With DFT-r2SCAN, we obtain for MgHgSe2 (#156) (P3m1 ordered phase, 12% dissimilar pairs) a volume of 27.9 Å³ per atom.